First-principles data

We ran r²SCAN+rVV10 and PBEsol+U on NiPS4 (P-1) and found that its highest polar LO phonon frequency is 640 cm^-1. We ran r²SCAN and HSE06 on Ca2NiN2 (I4/mmm) and found that its highest polar LO phonon frequency is 859 cm^-1. When Co2TeO3Cl2 (P21/m) is calculated with r²SCAN+U+rVV10 and HSE06, the highest polar LO phonon frequency is 790 cm^-1. We ran r²SCAN and r²SCAN+rVV10 on ordered CaSe0.8S0.2 (Immm) and found that its highest polar LO phonon frequency is 302 cm^-1. We ran r2SCAN on Na4OI2 (I4/mmm) and found that its highest polar LO phonon frequency is 424 cm^-1. We ran r²SCAN and r²SCAN+rVV10 on AlInZnTeSe3 (P1) and found that its highest polar LO phonon frequency is 373 cm^-1. We ran r2SCAN on barium calcium vanadium oxide (BaCaV2O7) (Pnma) and found that its highest polar LO phonon frequency is 1001 cm^-1. When K3(CO3)F (R-3c) is calculated with r2SCAN, the highest polar LO phonon frequency is 1459 cm^-1. When strontium manganese iridium oxide (SrMnIrO6) (P312) is calculated with r²SCAN+U and HSE06, the highest polar LO phonon frequency is 710 cm^-1. We ran r²SCAN+U and HSE06 on Ni2FeGeO6 (P1) and found that its highest polar LO phonon frequency is 724 cm^-1. We ran r²SCAN and r²SCAN+rVV10 on silver copper tantalum selenide (AgCu2TaSe4) (P-42m) and found that its highest polar LO phonon frequency is 276 cm^-1. We ran r2SCAN on rhombohedral dysprosium oxyfluoride and found that its highest polar LO phonon frequency is 584 cm^-1.